DFT results

crystal & symmetry & system & method & remark & result \\
\hline
tetragonal Ru₂SrBaO₆ & P4/mmm, No. 123 & biaxial ε∥ = -3%, (001) plane & WC & doubtful & spin polarisation near the Fermi level 11.40 %; largest spin moment on one atom 0.816 μB \\
cubic CoInF₄ & P4̄3m, No. 215 & using the InTiF₄ cell parameters & GGA-PBEsol & doubtful & spin polarisation near the Fermi level -99.14 % \\
trigonal Ga₂Co₆Mn₃Sb & P3̄m1, No. 164 & - & GGA-PBEsol & doubtful: the average over energy may be far from the value at the Fermi level itself, and can even change the other way & spin polarisation near the Fermi level 47.89 % \\
AsVSe4 & P-6m2 & - & optB88-vdW & - & spin polarisation near the Fermi level -23.66 %; largest spin moment on one atom 1.094 μB \\
CuFe7C2 & P4/mmm & -1.5% biaxial strain in the (001) plane & DFT-LDA & - & spin polarisation near the Fermi level -27.02 %; largest spin moment on one atom 2.925 μB; mean in-plane stress, positive in tension -9.248 GPa \\
hexagonal ReTiTe₄ & P6̄m2, No. 187 & 3 GPa & rVV10 & - & spin polarisation near the Fermi level 9.29 %; largest spin moment on one atom 0.214 μB \\
antiperovskite GaFe₃N & - & FM & revPBE & - & spin polarisation near the Fermi level -26.44 %; largest spin moment on one atom 1.818 μB \\
cubic HfCoF₆ & Fm3̄m, No. 225 & - & r2SCAN meta-GGA & - & spin polarisation near the Fermi level -100 %; largest spin moment on one atom 2.635 μB \\